GGA-PBEsol run on Pb3Ti4O12 in R-3, #148 finished: calculated lowest direct bandgap = 1.89 eV
r²SCAN+rVV10 run on CrMnSi2 in P21, #4, (1 1 0) face finished: surface energy per unit area = 2.3 J m-2
r²SCAN run on Tc3RuO in P-3m1, #164, (0001) face finished: work function Φ = 6.9 eV
r²SCAN run on La4NiRu2Si in Pm, #6, (0 0 1) face (remark: on the second side of (001), C next to La, H to Ru) finished: r2SCAN dissociative adsorption energy of CH4 (adjacent fragments) = -0.57 eV
r²SCAN run on Mg4MnTaN6 in Fdd2, #43 finished: site magnetic moment (max.) = 2.65 Bohr magnetons, volume magnetization μ0M = 0.21 T, magnitude of the spin polarisation P at the Fermi energy = 69 %, energy of the lowest non-ferromagnetic order relative to the ferromagnetic state = 18 meV per magnetic atom
r²SCAN run on Ba3Zr2O6 in I4/mmm, #139, (0 0 1) face finished: work function Φ = 2.0 eV
r²SCAN+rVV10 run on Na3ScCl6 in P1, #1 finished: atomic volume = 24 Å³/atom
r²SCAN run on BaIr2 in P4132, #213 finished: ρ = 11.30 g/cc, signed distance to the hull of all other phases (positive above) = -153 meV/atom, cohesive energy = 5.79 eV per atom, density of states at the Fermi level = 0.55 per eV per atom